First-principles data

HSE run on Sc4InGaN2 in P-6m2 finished: near-Fermi-level density of states (DOS, window half-width ≈ 0.4 eV) = 0.404 states/eV per atom
rVV10 run on 2H-TaS2 in P63/mmc, Mg substituting for Ta, 1 in 8 finished: near-Fermi-level density of states (DOS, window half-width ≈ 0.4 eV) = 0.571 states/eV per atom
r²SCAN run on delta-Al3Ni2, cobalt-on-nickel substitution (Co_Ni), 1 of 18 replaced finished: near-Fermi-level density of states (DOS, window half-width ≈ 0.4 eV) = 0.279 states/eV per atom
r²SCAN run on Ta-V-Al compound TaVAl6 in No. 123, titanium-on-tantalum substitution (Ti_Ta), 1 of 4 replaced finished: near-Fermi-level density of states (DOS, window half-width ≈ 0.4 eV) = 0.247 states/eV per atom
DFT-LDA run on nickel silicide Ni5Si in No. 59, neutral interstitial boron (B_i), 24 atoms per supercell finished: near-Fermi-level density of states (DOS, window half-width ≈ 0.4 eV) = 1.006 states/eV per atom, net spin magnetisation per cell = 0.000 μB, largest local spin magnetic moment μ_spin = 0.000 μB
DFT-LDA run on TiVCSi in Pmm2 finished: near-Fermi-level density of states (DOS, window half-width ≈ 0.4 eV) = 0.669 states/eV per atom
r²SCAN+rVV10 run on LaNi4Cu in P-6m2, neutral La interstitial, 36-atom cell finished: near-Fermi-level density of states (DOS, window half-width ≈ 0.4 eV) = 0.783 states/eV per atom, electron spin polarization in an energy window around EF = -27.37 %, net spin magnetisation per cell = 3.635 μB, largest local spin magnetic moment μ_spin = 0.281 μB
HSE06+D3(BJ) run on Pt3S4Se4Ta in No. 156, tellurium-on-sulfur substitution (Te_S) (site 4 of 4), 1 of 12 replaced finished: near-Fermi-level density of states (DOS, window half-width ≈ 0.4 eV) = 0.159 states/eV per atom